(1 0 0)-oriented orthorhombic manganese ruthenium platinum phosphide Mn2RuPtP2 surface (Pmn21, #31), 5.4 Å film / r2SCAN / density of states within about 0.2 eV of the Fermi energy: 0.562 states/eV per atom / spin polarization near EF: -1.89 % / largest atomic spin magnetic moment: 3.699 μB
tetragonal intermetallic FeNi2 (I4/mmm, #139) / LDA / density of states within about 0.2 eV of the Fermi energy: 0.894 states/eV per atom / mean Fermi speed: 3.407 10⁵ m/s / spin polarization near EF: -59.54 % / largest atomic spin magnetic moment: 2.597 μB
(0 1 0)-oriented orthorhombic W3Ge2Si4 surface (Fmm2, #42), 13.8 Å film / PBE / density of states within about 0.2 eV of the Fermi energy: 0.523 states/eV per atom
(1 1 0)-oriented tetragonal intermetallic VAu4 surface (I4/m, #87), 13.6 Å film / PBEsol / density of states within about 0.2 eV of the Fermi energy: 0.962 states/eV per atom / spin polarization near EF: 52.80 % / largest atomic spin magnetic moment: 1.921 μB
orthorhombic intermetallic TaPt3 (Pmmn, #59) / PBEsol / density of states within about 0.2 eV of the Fermi energy: 0.554 states/eV per atom
intermetallic Ti2Ga, thin film exposing the (10-10) face, about 8 Å thick / PBEsol / density of states within about 0.2 eV of the Fermi energy: 1.607 states/eV per atom
(0 1 0)-oriented orthorhombic ordered NbAs0.5P0.5 surface (Imm2, #44), 5.1 Å film / PBE+rVV10L / density of states within about 0.2 eV of the Fermi energy: 0.981 states/eV per atom
PbSrNb2O6 (I-42m), (100) surface, 8.6 Å film / PBE / density of states within about 0.2 eV of the Fermi energy: 0.302 states/eV per atom
orthorhombic lanthanum titanium silicide LaTiSi2 (Pmc21, #26) / PBE / density of states within about 0.2 eV of the Fermi energy: 0.776 states/eV per atom
Ga2PBi (R3m) / AM05 / density of states within about 0.2 eV of the Fermi energy: 0.163 states/eV per atom / mean Fermi speed: 4.414 10⁵ m/s
intermetallic NiPt, thin film exposing the (100) face, about 9 Å thick ({111} on the underlying cubic axes), with Pd for the outermost Pt / PBE / density of states within about 0.2 eV of the Fermi energy: 1.516 states/eV per atom / spin polarization near EF: -67.61 % / largest atomic spin magnetic moment: 0.899 μB
(0 0 1)-oriented orthorhombic hafnium zirconium nitride HfZr2N3 surface (Immm, #71), 4.8 Å film / PBE / density of states within about 0.2 eV of the Fermi energy: 0.613 states/eV per atom